{"compound": "YCl3 + Si2Cl6 → Y(SiCl3)Cl2 + SiCl4 (silylation, gas phase)", "method": "PBE0-D3(BJ)//ωB97X-D3(BJ)", "remark": "not checked against measurements; a species has a lower isomer; an atom bridges the metal and another atom in the product", "reaction enthalpy at 298 K [kJ/mol]": 62.0}
{"compound": "WF6 + CH3SH → W(CH3S)F5 + HF (gas-phase protonolysis)", "method": "CCSD(T)//ωB97X-D3(BJ)", "remark": "the same calculation in ωB97M-V missed its lab check on transition metals' reaction enthalpies", "reaction enthalpy at 298 K [kJ/mol]": 55.6}
{"compound": "the gas-phase protolysis GaF3 + PH3 → Ga(PH2)F2 + HF", "method": "PBE0-D3(BJ)//ωB97X-D3(BJ)", "reaction enthalpy at 298 K [kJ/mol]": -0.3}
{"compound": "the gas-phase protolysis IrF6 + PH3 → Ir(PH2)F5 + HF", "method": "PBE0-D3(BJ)//ωB97X-D3(BJ)", "remark": "the same calculation in ωB97M-V missed its lab check on transition metals' reaction enthalpies; spin-contaminated; a ground state's spin is unsure; a species has a lower, rearranged form; strong spin-orbit coupling is left out", "reaction enthalpy at 298 K [kJ/mol]": -80.3}
{"compound": "protolysis of CpRh(C2H4)2 by CH3CH2OH in the gas phase, giving Rh(CH3CH2O)(C2H4)2 and cyclopentadiene", "method": "PW6B95-D3(BJ)//ωB97X-D3(BJ)", "remark": "the same calculation in ωB97M-V missed its lab check on transition metals' reaction enthalpies", "reaction enthalpy at 298 K [kJ/mol]": 163.3}
{"compound": "Al(CH3)2Cl + SiH2I2 → Al(CH3)2I + SiH2ClI (gas-phase ligand exchange)", "method": "r²SCAN-D4//ωB97X-D3(BJ)", "remark": "not checked against measurements", "reaction enthalpy at 298 K [kJ/mol]": 0.3}
{"compound": "the gas-phase silylation Sb(N(CH3)2)3 + SiH4 → Sb(N(CH3)2)2(SiH3) + HN(CH3)2", "method": "PW6B95-D3(BJ)//ωB97X-D3(BJ)", "remark": "not checked against measurements", "reaction enthalpy at 298 K [kJ/mol]": -0.5}
{"compound": "gas-phase ligand exchange Ru(CH3)Cp(CO)2 + AlCl3 → RuCpCl(CO)2 + Al(CH3)Cl2", "method": "r²SCAN-D4//ωB97X-D3(BJ)", "remark": "not checked against measurements", "reaction enthalpy at 298 K [kJ/mol]": 47.0}